HSE06 ΔSCF on HSE06+D3(BJ) geometries run on a-Al2O3/ML-MoS2, Al atom (bonded to 3 O at 1.68 to 1.81 Å and 1 S at 2.41 Å; bonded to the added S; 2.0 Å into the amorphous Al2O3 from the interface) at S on O's site (charge +2; 0.6 Å into the amorphous Al2O3 from the interface) in a stack (remark: atoms' shifts narrowly missed their lab check; one small model of the interface; includes a wider rearrangement of the stack; atoms move off their sites; the frozen core made Al's shifts 12% off in test molecules) finished: core-level Al 2p binding-energy shift (relative to the mean line inside the amorphous Al2O3 without the defect) = 0.34 eV